Q: What does r2SCAN ΔSCF on HSE06 geometries give for a Si atom (bonded to 1 H at 1.50 Å and 3 O at 1.61 to 1.63 Å; bonded to the added H; 1.1 Å into the amorphous SiO2 from the interface) at interstitial H (charge -1; 0.5 Å into the amorphous SiO2 from the interface) in a stack of monoclinic-phase (001) HfO$_{2}$ on top of a-SiO$_{2}$ (remark: atoms' shifts narrowly missed their lab check; one small model of the interface; the frozen core made Si's shifts 12% too large in test molecules)?
A: The E$_{B}$ − ⟨E$_{B}$⟩ for Si 2p (average taken inside the amorphous SiO$_{2}$ without the defect) is -1.02 eV.

Q: What does r2SCAN ΔSCF on HSE06 geometries give for a Si atom (bonded to 2 O at 1.61 to 1.62 Å, 1 N at 1.70 Å and 1 Si at 2.33 Å; bonded to the added N; 1.3 Å into the amorphous SiO2 from the interface) at a Si dangling bond (backed by two O and one Si) with added NH2 (charge 0; 1.7 Å into the amorphous SiO2 from the interface) in a stack of (110)Si/SiO$_{2}$ structure (remark: atoms' shifts narrowly missed their lab check; one small model of the interface; the frozen core made Si's shifts 12% too large in test molecules; includes this model's interface dipole)?
A: The binding-energy shift of the Si 2p photoemission line from its mean position in the defect-free Si interior is 2.11 eV.